First-principles data

| Formula | Space group | System | Method | Remark | Debye temperature from elastic wave velocities [K] |
|---|---|---|---|---|---|
| Ca3STe2 | P-3m1 | - | AM05 | - | 289.8 |
| V-Al compound V2Al | I4/mmm, #139 | - | SOGGA | - | 606.4 |
| La-Ti-Ni compound LaTiNi | Pnma, #62 | - | r²SCAN | - | 205.1 |
| Rb2TlAs | Amm2 | on the lattice of Cs2TlAs | r²SCAN | - | 107.5 |
| Sr2Ca2Sb2S | I4/mmm | - | GGA-PBEsol | - | 269.1 |
| Ta-Mo compound Ta4Mo3 | R3m, #160 | - | EAM (force field) | - | 322.2 |
| PbSnS3 | Cmcm | - | LDA | - | 245.5 |
| Pt-Cu-Zn compound Pt2CuZn | Cmmm, #65 | - | PET-OMAD-S (machine-learned potential) | - | 276.6 |
| Sc2AlSb (scandium aluminum antimonide) | Cmcm, #63 | - | r²SCAN | - | 338.6 |
| MnCoF6 (manganese cobalt fluoride) | R-3, #148 | - | GGA-PBEsol | - | 442.1 |
| SrLaFeSnO6 | Pc, #7 | - | GGA-PBEsol | not the ground state | 472.3 |
| Ta-Nb-Au compound Ta2Nb3Au | Cmmm, #65 | - | GGA-PBEsol | - | 289.8 |